Computed values

| crystal | space group | case | theory | remark | magnetization M [Bohr magnetons per atom] |
|---|---|---|---|---|---|
| O8 P2 Sc1 V1 | C2/m | - | TASK | - | 0.17 |
| MnAu4Zn3 | P4/mmm | - | r²SCAN-L | not the ground state | 0.52 |
| (100)-oriented Cu1 Ga3 Gd1 surface | I4mm | t<sub>film</sub> = 8.2 Å | mBEEF | - | 1.45 |
| (110)-oriented Al1 Ir1 Mn2 surface | F-43m | t<sub>film</sub> = 4.1 Å | PBEsol | - | 2.00 |
| Ga1 Mo1 O3 | C2/c | - | r²SCAN+D3(BJ)-ATM | not the ground state | 0.60 |
| RbMnSe2 | I-4m2 | - | LDA | - | 1.00 |
| Cr4 S8 Sn1 | F-43m | - | LDA | - | 0.90 |
| Cr1 Ir3 | Pm-3m | - | r2SCAN | - | 0.35 |